Calculated properties

crystal & space group & theory & formation energy [eV per atom] \\
\hline
Ni$_{4}$Be$_{5}$P & R$\bar{3}$m & r2SCAN & -0.34 \\